Computed values

CHOH on the methylcyclopentadienyl-modified Ir(211) slab (initial MeCp surface density 1.6 per nm²) (surface cell area 1.82 nm²) was studied in r2SCAN+rVV10//rev-vdW-DF2 (remark: the same calculation in rev-vdW-DF2 missed its lab check on clean surfaces), where its energy of formation from CH<sub>4</sub>(g), H<sub>2</sub>O(g) and H<sub>2</sub>(g) equals 0.45 eV.
Within optB88-vdW//rev-vdW-DF2, Hf(cyclo[CCHCHCHCH])Cp adsorbed on Si-terminated HfSi(210) (axes b < c < a) (remark: the same calculation in rev-vdW-DF2 missed its lab check) is found to have a reaction energy of formation from solid hafnium, gaseous CH<sub>4</sub> and gaseous H<sub>2</sub> of 8.78 eV.
Within r²SCAN, interstitial H near the interface of SiO2 on Si0.5Ge0.5(001) strained to Si (4.0 Å into the Si0.5Ge0.5 from interface 2, bonded to 2 Si at charge +1, bonded to 1 Si at charge -1, Fermi level at the VBM of Si0.5Ge0.5, against H2 molecules) (remark: one site in one model; its depth differs with its charge; not checked against measurements) is found to have an E<sub>f</sub> (q = +1) of 1.23 eV.
an O vacancy near the interface of monoclinic ZrO<sub>2</sub>(001) on amorphous SiO<sub>2</sub> (0.6 Å into the amorphous SiO2 from interface 2, at a site bonded to 1 Si + 1 Zr, Fermi level at the VBM of monoclinic ZrO2, against O2 molecules) was studied in HSE06 (remark: one site in one model; not converged with the cell's size; not checked against measurements), where its E<sub>f</sub> (q = +2) equals -1.93 eV.
the Si vacancy (V_Si) near the SiO<sub>2</sub>/4H-SiC(1-100) interface (2.8 Å into the 4H-SiC from interface 1, at a site bonded to 4 C, Fermi level at the VBM of 4H-SiC, against Si) was studied in HSE06 (remark: one site in one model; the defect moves or rebonds away from this site; not checked against measurements), where its E<sub>f</sub> (q = +2) equals 4.27 eV, its E<sub>f</sub> (q = +1) equals 5.43 eV and its E<sub>f</sub> (q = 0) equals 7.49 eV.
Within r²SCAN, an As vacancy near the interface of HfO2 on GaAs(110) (3.1 Å into the GaAs from interface 1, the upper (110) face of GaAs against HfO2, at a site bonded to 4 Ga, Fermi level at the VBM of GaAs, against grey As) (remark: one site in one model; the defect moves or rebonds away from this site; not checked against measurements) is found to have an E<sub>f</sub> (q = +1) of 1.94 eV, an E<sub>f</sub> (q = 0) of 2.46 eV, an E<sub>f</sub> (q = -1) of 2.64 eV and an E<sub>f</sub> (q = -2) of 3.74 eV.
adsorbed SiH<sub>3</sub>SiH<sub>2</sub> on tetragonal MoSi<sub>2</sub>(112) (Si termination, 6.5 Br/nm² preadsorbed) (surface cell area 1.24 nm²) was studied in r2SCAN+rVV10//rev-vdW-DF2 (remark: the same calculation in rev-vdW-DF2 missed its lab check on clean surfaces; the surface itself rearranges; the layer rearranges into a higher form than its reference, and a lower one may exist; the layer has a lower arrangement that the search missed), where its E<sub>form</sub> using SiH<sub>4</sub> gas and H<sub>2</sub> gas as references equals -0.14 eV and its ΔΔE_ads vs. clean surface (positive = weaker binding) equals 0.82 eV.
MoCpN adsorbed on Mo(110) precovered with 10.7 O per nm² (surface cell area 1.12 nm²) was studied in optB88-vdW//rev-vdW-DF2 (remark: the same calculation in rev-vdW-DF2 missed its lab check on clean surfaces; the layer has a lower arrangement that the search missed), where its formation energy relative to Mo(s), CH<sub>4</sub>(g), NH<sub>3</sub>(g) and H<sub>2</sub>(g) equals 3.83 eV.
Within rev-vdW-DF2, SiHI2 adsorbed on Si-terminated C54-TiSi2(111) precovered with 4.4 CH3CH(CH3)O per nm² (1.36 nm² cell) (remark: this method missed its lab check on clean surfaces; the surface itself rearranges; the layer rearranges into a higher form than its reference, and a lower one may exist; the layer has a lower arrangement that the search missed; the search may have missed a lower arrangement of the layer) is found to have an energy of formation from HI(g), SiH<sub>4</sub>(g) and H<sub>2</sub>(g) of -0.63 eV and a ΔΔE_ads vs. clean surface (positive = weaker binding) of 1.85 eV.
Within r2SCAN+rVV10//rev-vdW-DF2, Ru/Si-terminated CsCl-type RuSi(110) precovered with 7.2 Cl per nm², with SiH<sub>3</sub> adsorbed (surface cell area 0.97 nm²) (remark: the same calculation in rev-vdW-DF2 missed its lab check on clean surfaces) is found to have an E<sub>form</sub> using SiH<sub>4</sub> gas and H<sub>2</sub> gas as references of -0.87 eV and a ΔΔE_ads vs. clean surface (positive = weaker binding) of 0.59 eV.
Within rev-vdW-DF2, AlCpI adsorbed on Al-terminated Ni2Al3(10-11) (remark: this method missed its lab check) is found to have a formation energy relative to Al(s), CH<sub>4</sub>(g), HI(g) and H<sub>2</sub>(g) of 3.02 eV.
Cl on O's site in amorphous In-Ga-Zn oxide (In:Ga:Zn = 1:4:1) (mean over sites, Fermi level at the conduction band minimum, against ½Cl2 and ½O2) was studied in HSE06 (remark: a learned potential made the glass; not checked against measurements), where its E<sub>f</sub> (q = +1) equals 2.35 eV.
Within r2SCAN+rVV10//rev-vdW-DF2, CH<sub>3</sub>CH(CH<sub>3</sub>)NC(CH<sub>2</sub>)NCH(CH<sub>3</sub>)CH<sub>3</sub> adsorbed on Al/Cu-terminated η2-CuAl (001) (b < c < a axis convention) (remark: the same calculation in rev-vdW-DF2 missed its lab check) is found to have an energy of formation from CH<sub>4</sub>(g), NH<sub>3</sub>(g) and H<sub>2</sub>(g) of 5.89 eV.
one H captured at an O vacancy in the amorphous phase of In<sub>2</sub>O<sub>3</sub> (cells of 150 atoms) (mean over sites, E<sub>F</sub> = E<sub>CBM</sub>, vs. ½O<sub>2</sub> and ½H<sub>2</sub>) was studied in HSE06 (relaxed in HSE06) (remark: a learned potential made the glass; not checked against measurements; some of its traps are shallow in r2SCAN, and may ionise in a larger cell), where its E<sub>f</sub> (q = -1) equals 4.97 eV.
CCH<sub>2</sub>NH<sub>2</sub>(ads) on CoSi<sub>2</sub>(110) with Co/Si termination was studied in rev-vdW-DF2 (remark: this method missed its lab check), where its energy of formation from CH<sub>4</sub>(g), NH<sub>3</sub>(g) and H<sub>2</sub>(g) equals 2.02 eV.
interstitial H near Si<sub>3</sub>N<sub>4</sub> on polar GaN faces (3.7 Å into the GaN from interface 1, the Ga face, (0001), of GaN against Si3N4, bonded to 1 N at charge +1, bonded to 2 Ga at charge -1, Fermi level at the VBM of GaN, against H2 molecules) was studied in r²SCAN (remark: one site in one model; not checked against measurements), where its E<sub>f</sub> (q = +1) equals -0.19 eV.